compound; system; method; remark; result
an adlayer of CH3C on Pt(111); 1.29 nm² cell; rev-vdW-DF2; -; "integral formation energy per adsorbate at 9.3 nm⁻², CH4(g)/H2(g) references 1.74 eV; integral formation energy per adsorbate at 10.1 nm⁻², CH4(g)/H2(g) references 1.89 eV; integral formation energy per adsorbate at 10.9 nm⁻², CH4(g)/H2(g) references 2.04 eV"
ruthenium (10-15) substrate carrying an adsorbed layer of atomic aluminum; lateral cell area: 1.35 nm²; r2SCAN+rVV10//rev-vdW-DF2; "not checked against measurements; lies above a mixture of thinner and denser layers in rev-vdW-DF2"; mean formation energy per adsorbate at 8.9 per nm², against Al(s) -1.72 eV